Computed values

At the HISS level, oxygen vacancy with incorporated sulfur near the interface between amorphous HfO2 and the amorphous In2O3 beneath it (0.0 Å deep in a-HfO2, measured from interface 1) (remark: one site in one model; a metastable level in HSE06; the glass itself may hold the carrier; the defect moves or rebonds away from this site; includes a wider rearrangement of the stack; an unsure charge correction; its depth differs with its charge; the same calculation in HSE06 missed its lab check) shows an E(+5/+4) − EV, with EV of amorphous In2O3 of 0.91 eV.